{"compound": "Al3CoCu2", "space_group": "#123", "method": "EAM (force field)", "remark": "doubtful: it relaxed to a cell whose proportions differ from the given one's by over 8%", "V/N [Å3/atom]": 14.4}